DFT results

1. Y at the Σ7 (21-30)[0001] symmetric tilt grain boundary in hcp Ru, substituting for Ru 2.3 Å from the boundary plane, one solute atom per 0.61 nm²: DFT (r2SCAN) (remark: this method missed its lab check) E_seg relative to a substitutional site in bulk Ru (negative if bound) -1.73 eV